- Fe5Co3 in I4/mmm, (100) surface, 5.9 Å film: PBEsol DOS within ~0.2 eV of EF 0.831 states/eV per atom, spin polarization around the Fermi energy -45.54 %, highest spin magnetic moment among all atomic sites 2.819 μB
- La2Sc, (110) film, about 10 Å thick, with Y for the outermost La: PBEsol DOS within ~0.2 eV of EF 2.083 states/eV per atom
- HoIn₃ in Pm3̄m, cubic, (111) surface plane, 5.3 Å thick film: PBEsol (remark: doubtful: the average over energy may be far from the value at the Fermi level itself, and can even change the other way) DOS within ~0.2 eV of EF 2.385 states/eV per atom
- WFe₂Ni in I4̄m2, tetragonal: optB86b-vdW DOS within ~0.2 eV of EF 0.727 states/eV per atom, average vF 3.359 10⁵ m/s, spin polarization around the Fermi energy -16.47 %, highest spin magnetic moment among all atomic sites 1.938 μB
- HfAuIn in P6̄m2, hexagonal, (112̄0) surface plane, 11.7 Å thick film: r2SCAN+rVV10 DOS within ~0.2 eV of EF 0.682 states/eV per atom
- Ir₄Pt₅ in I4/mmm, tetragonal, (110) surface plane, 11.7 Å thick film: PBEsol DOS within ~0.2 eV of EF 1.589 states/eV per atom
- LaPdSb₂, thin film exposing the (100) face, approx. thickness 9 Å, Sn instead of the outermost Sb: PBEsol (remark: doubtful) DOS within ~0.2 eV of EF 0.505 states/eV per atom
- VRh in Cmmm, orthorhombic, (100) surface plane, 14.4 Å thick film: vdW-DF DOS within ~0.2 eV of EF 1.200 states/eV per atom
- Sc₃ZnAl₃Si₂ in P6̄2m, hexagonal, (101̄0) surface plane, 11.6 Å thick film: PBEsol DOS within ~0.2 eV of EF 0.399 states/eV per atom
- Sc₃Ru₂Ir, thin film exposing the (101̄0) face, ≈8-Å-thick layer, film plane {211} in the underlying cubic frame: r2SCAN DOS within ~0.2 eV of EF 0.567 states/eV per atom
- BaPdSn₃ in I4mm, tetragonal: BEEF-vdW DOS within ~0.2 eV of EF 0.361 states/eV per atom
- RuRh₃ in P6₃/mmc, hexagonal: HSE06 DOS within ~0.2 eV of EF 1.132 states/eV per atom
- Hf3NbC2Si2 in P3m1, (11-20) surface, 8.0 Å film: HSE06 DOS within ~0.2 eV of EF 0.271 states/eV per atom
- TaNbWSi6 in Fmm2, (100) surface, 9.2 Å film: optB88-vdW DOS within ~0.2 eV of EF 0.394 states/eV per atom
- Hf₂FeCu in Fm3̄m, cubic, (110) surface plane, 6.7 Å thick film: HSE06 DOS within ~0.2 eV of EF 0.472 states/eV per atom, spin polarization around the Fermi energy 1.59 %, highest spin magnetic moment among all atomic sites 2.349 μB
- LaScZn₂ in P4/mmm, tetragonal, (110) surface plane, 4.9 Å thick film: r2SCAN+SOC DOS within ~0.2 eV of EF 1.210 states/eV per atom
- Nb₂Ru, thin film exposing the (001) face, approx. thickness 10 Å, Ta instead of the outermost Nb: WC DOS within ~0.2 eV of EF 1.391 states/eV per atom
- MgHfCuZn in F4̄3m, cubic: HSE06 DOS within ~0.2 eV of EF 0.323 states/eV per atom, average vF 7.915 10⁵ m/s
- RbTmO₂ in R3̄m, rhombohedral: PBEsol DOS within ~0.2 eV of EF 1.542 states/eV per atom, average vF 0.339 10⁵ m/s, spin polarization around the Fermi energy -100 %, highest spin magnetic moment among all atomic sites 1.801 μB
- NiCu₃Al in R3m, rhombohedral, (112̄0) surface plane, 9.1 Å thick film: PBEsol DOS within ~0.2 eV of EF 0.586 states/eV per atom, highest spin magnetic moment among all atomic sites 0.275 μB
- FeCo₄Al₃ in P4/mmm, tetragonal, (110) surface plane, 6.0 Å thick film: r2SCAN DOS within ~0.2 eV of EF 0.490 states/eV per atom, spin polarization around the Fermi energy -20.49 %, highest spin magnetic moment among all atomic sites 3.131 μB
- Ca3Mg4Sc in P4/mmm, (110) surface, 10.7 Å film: r2SCAN DOS within ~0.2 eV of EF 0.929 states/eV per atom
- ScInAl, (11-20) film, about 14 Å thick, with Ga for the outermost Al: HSE06 DOS within ~0.2 eV of EF 0.365 states/eV per atom
- CeCoSb2 in P4/nmm, (101) surface, 7.8 Å film: PBEsol DOS within ~0.2 eV of EF 1.559 states/eV per atom, spin polarization around the Fermi energy 24.59 %, highest spin magnetic moment among all atomic sites 0.819 μB